{"compound": "Hf2CH", "space_group": "#166", "system": "O_C defect, substituted fraction x = 1/7", "method": "DFT-PBE", "mean density of states in a window of roughly ±0.4 eV centred on EF [states/eV per atom]": 0.430}